First-principles data

According to r2SCAN+rVV10, UO2(SO3) [P21/m] has a calculated band-gap energy of 1.97 eV.
At the r2SCAN+rVV10 level, YbAu [Pm-3m] shows a calculated band-gap energy of 0.00 eV.
At the HSE06+D3 level, AgAuBr2 [Pccm, no. 49] shows a calculated band-gap energy of 2.40 eV.
At the PBEsol level, PtCuBe2 [I4/mmm, no. 139] shows a calculated band-gap energy of 0.00 eV.